We ran hybrid DFT (HSE06) on oxygen vacancy (V_O) close to the interface between amorphous HfO2 and amorphous In2O3 (at a depth of 0.6 Å in amorphous In2O3 from interface 1, with 1 Hf and 2 In nearest neighbors) (remark: one site in one model; one charge is only metastable; the glass itself may hold the carrier; a lower state of another sort isn't counted; a lower structure may be missing; this method missed its lab check) and found that its (+2/+1) charge transition level above the VBM of amorphous In2O3 is 2.83 eV, its thermodynamic transition level (+2/+1), energy below the conduction band minimum of amorphous In2O3 is -0.79 eV, its (+2/+1) charge transition level above the VBM of amorphous HfO2 is 3.12 eV, its thermodynamic transition level (+2/+1), energy below the conduction band minimum of amorphous HfO2 is 2.44 eV, its (+2/0) charge transition level above the VBM of amorphous In2O3 is 2.36 eV and its thermodynamic transition level (+2/0), energy below the conduction band minimum of amorphous In2O3 is -0.32 eV.